DFT results

wurtzite-structure ZnO containing 25 at.% lithium and 25 at.% boron relative to total cations, fully relaxed Zn24Li12B12O48 supercell, one special quasi-random structure by DFT-LDA (remark: the same calculation in r2SCAN+rVV10 missed its lab check) → basal-plane high-frequency permittivity ε∞,11, 3 ∥ c 3.63, optical dielectric constant along the c-axis 3.70
wurtzite GaN with Zn on 16.7% of the cation sites and Si on 16.7% of the cation sites, (0001) film at +2% biaxial strain, one quasi-random Ga32Zn8Si8N48 cell by DFT (r2SCAN) (remark: the same calculation in r2SCAN+rVV10 missed its lab check) → basal-plane high-frequency permittivity ε∞,11, 3 ∥ c 5.44, optical dielectric constant along the c-axis 5.48
wurtzite AlN with Mg on 16.7% of the cation sites and Hf on 16.7% of the cation sites, (0001) film at -3% biaxial strain, one quasi-random Al32Mg8Hf8N48 cell by r²SCAN+rVV10 (remark: this method missed its lab check) → basal-plane high-frequency permittivity ε∞,11, 3 ∥ c 4.77, optical dielectric constant along the c-axis 5.00
wurtzite AlN with Mg on 8.33% of the cation sites and Si on 8.33% of the cation sites, (0001) film at 0% biaxial strain, one quasi-random Al40Mg4Si4N48 cell by DFT (r2SCAN) (remark: the same calculation in r2SCAN+rVV10 missed its lab check) → basal-plane high-frequency permittivity ε∞,11, 3 ∥ c 4.20, optical dielectric constant along the c-axis 4.40
wurtzite ZnO with substitutional Na on 4.17% of cations, charge-compensated by O vacancies on 2.08% of the O sublattice, fully relaxed Zn46Na2O47 supercell, one special quasi-random structure by DFT (r2SCAN) (remark: the same calculation in r2SCAN+rVV10 missed its lab check) → basal-plane high-frequency permittivity ε∞,11, 3 ∥ c 4.30, optical dielectric constant along the c-axis 4.33
wurtzite AlN with Be on 12.5% of the cation sites and Ge on 12.5% of the cation sites, stress-free, one quasi-random Al36Be6Ge6N48 cell by hybrid DFT (HSE06) (remark: the same calculation in r2SCAN+rVV10 missed its lab check) → basal-plane high-frequency permittivity ε∞,11, 3 ∥ c 4.32, optical dielectric constant along the c-axis 4.52
Be-doped wurtzite ZnO with Be on 25% of cation sites, fully relaxed Zn36Be12O48 supercell, one special quasi-random structure by hybrid DFT (HSE06) (remark: the same calculation in r2SCAN+rVV10 missed its lab check) → basal-plane high-frequency permittivity ε∞,11, 3 ∥ c 3.54, optical dielectric constant along the c-axis 3.61
Y-doped wurtzite GaN with Y on 8.33% of cation sites, (0001) layer biaxially strained by +2%, one Ga44Y4N48 quasirandom cell, no configurational averaging by DFT (PBEsol) (remark: the same calculation in r2SCAN+rVV10 missed its lab check) → basal-plane high-frequency permittivity ε∞,11, 3 ∥ c 6.27, optical dielectric constant along the c-axis 6.32
Sc-doped wurtzite GaN with Sc on 33.3% of cation sites, fully relaxed Ga32Sc16N48 supercell, one special quasi-random structure by DFT-LDA (remark: the same calculation in r2SCAN+rVV10 missed its lab check) → basal-plane high-frequency permittivity ε∞,11, 3 ∥ c 6.15, optical dielectric constant along the c-axis 6.36
Gd-doped wurtzite GaN with Gd on 33.3% of cation sites, (0001) layer biaxially strained by +3%, one Ga32Gd16N48 quasirandom cell, no configurational averaging by DFT (r2SCAN) (remark: the same calculation in r2SCAN+rVV10 missed its lab check) → basal-plane high-frequency permittivity ε∞,11, 3 ∥ c 6.40, optical dielectric constant along the c-axis 6.34
wurtzite-structure AlN containing 6.25 at.% zinc and 2.08 at.% tungsten relative to total cations, fully relaxed Al44Zn3WN48 supercell, one special quasi-random structure by DFT (PBEsol) (remark: the same calculation in r2SCAN+rVV10 missed its lab check) → basal-plane high-frequency permittivity ε∞,11, 3 ∥ c 4.83, optical dielectric constant along the c-axis 5.17
wurtzite GaN with Mg on 12.5% of the cation sites and Zr on 12.5% of the cation sites, stress-free, one quasi-random Ga36Mg6Zr6N48 cell by hybrid DFT (HSE06) (remark: the same calculation in r2SCAN+rVV10 missed its lab check) → basal-plane high-frequency permittivity ε∞,11, 3 ∥ c 5.30, optical dielectric constant along the c-axis 5.49
wurtzite-structure AlN containing 8.33 at.% zinc and 8.33 at.% silicon relative to total cations, (0001) layer biaxially strained by +2%, one Al40Zn4Si4N48 quasirandom cell, no configurational averaging by r²SCAN+rVV10 (remark: this method missed its lab check) → basal-plane high-frequency permittivity ε∞,11, 3 ∥ c 4.39, optical dielectric constant along the c-axis 4.56
wurtzite ZnO with Mg on 58.3% of the cation sites, stress-free, one quasi-random Mg28Zn20O48 cell by DFT (r2SCAN) (remark: the same calculation in r2SCAN+rVV10 missed its lab check) → basal-plane high-frequency permittivity ε∞,11, 3 ∥ c 3.27, optical dielectric constant along the c-axis 3.34
wurtzite AlN with Ca on 8.33% of the cation sites and Si on 8.33% of the cation sites, stress-free, one quasi-random Al40Ca4Si4N48 cell by DFT-LDA (remark: the same calculation in r2SCAN+rVV10 missed its lab check) → basal-plane high-frequency permittivity ε∞,11, 3 ∥ c 4.65, optical dielectric constant along the c-axis 4.84
wurtzite-phase Zn0.67Mg0.33O with an uncompensated oxygen vacancy concentration of 6.25% of O sites, fully relaxed Zn32Mg16O45 supercell, one special quasi-random structure by r²SCAN+rVV10 (remark: this method missed its lab check) → basal-plane high-frequency permittivity ε∞,11, 3 ∥ c 3.96, optical dielectric constant along the c-axis 4.06
wurtzite-structure AlN containing 8.33 at.% lithium and 16.7 at.% hafnium relative to total cations, fully relaxed Al36Hf8Li4N48 supercell, one special quasi-random structure by hybrid DFT (HSE06) (remark: the same calculation in r2SCAN+rVV10 missed its lab check) → basal-plane high-frequency permittivity ε∞,11, 3 ∥ c 4.60, optical dielectric constant along the c-axis 4.81
wurtzite-structure AlN containing 16.7 at.% magnesium and 16.7 at.% silicon relative to total cations, (0001) layer biaxially strained by -1%, one Al32Mg8Si8N48 quasirandom cell, no configurational averaging by DFT (PBEsol) (remark: the same calculation in r2SCAN+rVV10 missed its lab check) → basal-plane high-frequency permittivity ε∞,11, 3 ∥ c 4.58, optical dielectric constant along the c-axis 4.83
wurtzite AlN with Be on 4.17% of the cation sites and O on 4.17% of the anion sites, stress-free, one quasi-random Al46Be2N46O2 cell by DFT (r2SCAN) (remark: the same calculation in r2SCAN+rVV10 missed its lab check) → basal-plane high-frequency permittivity ε∞,11, 3 ∥ c 4.12, optical dielectric constant along the c-axis 4.30
wurtzite-structure AlN containing 16.7 at.% magnesium and 16.7 at.% zirconium relative to total cations, (0001) layer biaxially strained by +1%, one Al32Mg8Zr8N48 quasirandom cell, no configurational averaging by r²SCAN+rVV10 (remark: this method missed its lab check) → basal-plane high-frequency permittivity ε∞,11, 3 ∥ c 4.95, optical dielectric constant along the c-axis 5.17
wurtzite Al0.75Sc0.25N with Y on 8.33% of the cation sites, (0001) film at +1% biaxial strain, one quasi-random Al32Sc12Y4N48 cell by DFT-LDA (remark: the same calculation in r2SCAN+rVV10 missed its lab check) → basal-plane high-frequency permittivity ε∞,11, 3 ∥ c 5.46, optical dielectric constant along the c-axis 5.72
Ca-doped wurtzite ZnO with Ca on 25% of cation sites, (0001) layer biaxially strained by +1%, one Zn36Ca12O48 quasirandom cell, no configurational averaging by r²SCAN+rVV10 (remark: this method missed its lab check) → basal-plane high-frequency permittivity ε∞,11, 3 ∥ c 3.96, optical dielectric constant along the c-axis 3.95
wurtzite GaN with Mg on 16.7% of the cation sites and Ti on 16.7% of the cation sites, stress-free, one quasi-random Ga32Mg8Ti8N48 cell by DFT (r2SCAN) (remark: the same calculation in r2SCAN+rVV10 missed its lab check) → basal-plane high-frequency permittivity ε∞,11, 3 ∥ c 5.77, optical dielectric constant along the c-axis 6.00
cation-deficient wurtzite Zn0.67Mg0.33O with 2.08% of cation sites vacant to compensate Y on 4.17% of cation sites, fully relaxed Zn29Mg16Y2O48 supercell, one special quasi-random structure by hybrid DFT (HSE06) (remark: the same calculation in r2SCAN+rVV10 missed its lab check) → basal-plane high-frequency permittivity ε∞,11, 3 ∥ c 3.31, optical dielectric constant along the c-axis 3.37
wurtzite AlN with Mg on 25% of the cation sites and W on 8.33% of the cation sites, stress-free, one quasi-random Al32Mg12W4N48 cell by DFT (PBEsol) (remark: the same calculation in r2SCAN+rVV10 missed its lab check; the gap is narrow, which makes responses unsure) → basal-plane high-frequency permittivity ε∞,11, 3 ∥ c 5.58, optical dielectric constant along the c-axis 5.85
wurtzite Al0.75Sc0.25N with Ti on 18.8% of the cation sites and compensating vacancies on 6.25% of the cation sites, stress-free, one quasi-random Al24Sc12Ti9N48 cell by DFT (r2SCAN) (remark: the same calculation in r2SCAN+rVV10 missed its lab check) → basal-plane high-frequency permittivity ε∞,11, 3 ∥ c 5.69, optical dielectric constant along the c-axis 6.07
wurtzite-structure AlN containing 8.33 at.% gallium and 8.33 at.% yttrium relative to total cations, fully relaxed Al40Ga4Y4N48 supercell, one special quasi-random structure by r²SCAN+rVV10 (remark: this method missed its lab check) → basal-plane high-frequency permittivity ε∞,11, 3 ∥ c 4.58, optical dielectric constant along the c-axis 4.71
cation-deficient wurtzite Al0.75Sc0.25N with 6.25% of cation sites vacant to compensate Hf on 18.8% of cation sites, fully relaxed Al24Sc12Hf9N48 supercell, one special quasi-random structure by DFT (r2SCAN) (remark: the same calculation in r2SCAN+rVV10 missed its lab check) → basal-plane high-frequency permittivity ε∞,11, 3 ∥ c 5.39, optical dielectric constant along the c-axis 5.87
wurtzite GaN with Ge on 12.5% of the cation sites and compensating vacancies on 4.17% of the cation sites, stress-free, one quasi-random Ga40Ge6N48 cell by DFT-LDA (remark: the same calculation in r2SCAN+rVV10 missed its lab check) → basal-plane high-frequency permittivity ε∞,11, 3 ∥ c 5.69, optical dielectric constant along the c-axis 5.86
wurtzite AlN with Zn on 4.17% of the cation sites and Zr on 4.17% of the cation sites, stress-free, one quasi-random Al44Zn2Zr2N48 cell by DFT (r2SCAN) (remark: the same calculation in r2SCAN+rVV10 missed its lab check) → basal-plane high-frequency permittivity ε∞,11, 3 ∥ c 4.41, optical dielectric constant along the c-axis 4.63
wurtzite AlN with Hf on 6.25% of the cation sites and compensating vacancies on 2.08% of the cation sites, (0001) film at -3% biaxial strain, one quasi-random Al44Hf3N48 cell by DFT (r2SCAN) (remark: the same calculation in r2SCAN+rVV10 missed its lab check) → basal-plane high-frequency permittivity ε∞,11, 3 ∥ c 4.35, optical dielectric constant along the c-axis 4.59
Y-doped wurtzite AlN with Y on 25% of cation sites, fully relaxed Al36Y12N48 supercell, one special quasi-random structure by DFT (r2SCAN) (remark: the same calculation in r2SCAN+rVV10 missed its lab check) → basal-plane high-frequency permittivity ε∞,11, 3 ∥ c 4.94, optical dielectric constant along the c-axis 5.03